* charge-compensated Y/Gd co-doped polar orthorhombic ZrO$_2$ (Pca2_1) with Y on 6.25% and Gd on 6.25% of cation sites and vacancies on 3.12% of O sites, σ = 0, single SQS configuration, Zr$_{28}$Y$_2$Gd$_2$O$_{62}$: r2SCAN+rVV10 (remark: not checked against measurements; a more distorted form of the stress-free polar phase is lower) ⟨ε$_∞$⟩ 4.86